First-principles data

Calculations on an In3Pt/amorphous HfO2 stack with r²SCAN (remark: a learned potential made the glass) yield a work function of the separated electrode of 3.956 eV and a work per unit area to separate the interface without relaxation of 0.693 J/m2.